Calculated properties

Task: estimate the r2SCAN result for PtPdS2 (space group Pmmm).
Answer: hole mass (along c) 0.37 m_e, hole mass (along b) 0.80 m_e and hole mass (along a) 1.8 m_e